HSE06 + spin-orbit coupling predicts that mobile electrons in ScCuCaTe₃ (space group #11) has a Seebeck coefficient at 900 K (doping 1e+18 per cm³) of -258 μV/K, a Seebeck coefficient at 900 K (doping 1e+19 per cm³) of -362 μV/K, a Seebeck coefficient at 900 K (doping 1e+20 per cm³) of -177 μV/K and a Seebeck coefficient at 900 K (doping 1e+21 per cm³) of -56 μV/K. HSE06 + spin-orbit coupling predicts that mobile electrons in ScBiO₄ (space group #65) has a Seebeck coefficient at 600 K (doping 1e+18 per cm³) of -426 μV/K, a Seebeck coefficient at 600 K (doping 1e+19 per cm³) of -234 μV/K and a Seebeck coefficient at 600 K (doping 1e+20 per cm³) of -84 μV/K. r2SCAN meta-GGA gives GdLi₃P₂ (space group #164) (at 300 K) a lattice thermal conductivity within one 100 nm grain (a) of 3.2 W/(m K), a lattice thermal conductivity within one 100 nm grain (b) of 3.2 W/(m K) and a lattice thermal conductivity within one 100 nm grain (c) of 2.1 W/(m K). r2SCAN meta-GGA predicts that Cu2InAlSe3S (space group P1) (remark: signs depend on the cell's orientation) has a piezoelectric stress coefficient (e21) of 0.00 C/m², a piezoelectric stress coefficient (e22) of -0.01 C/m², a piezoelectric stress coefficient (e23) of -0.03 C/m², a piezoelectric stress coefficient (e24) of 0.01 C/m², a piezoelectric stress coefficient (e25) of 0.13 C/m² and a piezoelectric stress coefficient (e26) of 0.03 C/m². r2SCAN meta-GGA gives tetragonal scheelite VBiO₄ a strongest Raman line of 825 cm-1, a strongest Raman line percent of area of 43, a strongest Raman line efficiency of 2600 ×10⁻⁹ per cm per sr, a total Raman efficiency of 6000 ×10⁻⁹ per cm per sr and a mean electronic permittivity of 6.46. HSE06 + spin-orbit coupling gives free holes in SnCdAg₂Te₂Se₂ (space group #42) a Seebeck coefficient at 900 K (doping 1e+18 per cm³) of -69 μV/K, a Seebeck coefficient at 900 K (doping 1e+19 per cm³) of 317 μV/K, a Seebeck coefficient at 900 K (doping 1e+20 per cm³) of 256 μV/K and a Seebeck coefficient at 900 K (doping 1e+21 per cm³) of 113 μV/K. r2SCAN + spin-orbit coupling gives electrons in BaNbF7 (space group P21/m) (remark: The electrons are so heavy that they may hop rather than move in bands, which the calculation assumes) a Seebeck coefficient at 600 K (doping 1e+18 per cm³) of -841 μV/K, a Seebeck coefficient at 600 K (doping 1e+19 per cm³) of -643 μV/K, a Seebeck coefficient at 600 K (doping 1e+20 per cm³) of -444 μV/K and a Seebeck coefficient at 600 K (doping 1e+21 per cm³) of -244 μV/K. r2SCAN meta-GGA gives ZnSiAsP (space group #24) (at 600 K) a lattice thermal conductivity within one 100 nm grain (a) of 4.3 W/(m K), a lattice thermal conductivity within one 100 nm grain (b) of 4.3 W/(m K) and a lattice thermal conductivity within one 100 nm grain (c) of 3.6 W/(m K). r2SCAN meta-GGA predicts that melilite-type Be₂La₂GeO₇ (at 600 K) has a lattice thermal conductivity within one 100 nm grain (a) of 2.7 W/(m K), a lattice thermal conductivity within one 100 nm grain (b) of 2.7 W/(m K) and a lattice thermal conductivity within one 100 nm grain (c) of 2.3 W/(m K). r2SCAN meta-GGA gives Al₂Mg₂CaN₄ (space group #8) a powder d of 4.56 pm/V, a largest d with pump and harmonic polarised alike of 7.91 pm/V and a Miller ratio of 0.085 pm/V. r2SCAN + spin-orbit coupling predicts that holes in CaScO(AsO4) (space group C2/c) has a highest power factor over relaxation time (300 K) of 31 ×10¹⁰ W/(m K² s), a highest power factor over relaxation time (600 K) of 42 ×10¹⁰ W/(m K² s) and a highest power factor over relaxation time (900 K) of 47 ×10¹⁰ W/(m K² s). r2SCAN + spin-orbit coupling gives electrons in Sr3Nb2O8 (space group R-3m) a Seebeck coefficient at 900 K (doping 1e+18 per cm³) of -548 μV/K, a Seebeck coefficient at 900 K (doping 1e+19 per cm³) of -352 μV/K, a Seebeck coefficient at 900 K (doping 1e+20 per cm³) of -175 μV/K and a Seebeck coefficient at 900 K (doping 1e+21 per cm³) of -95 μV/K.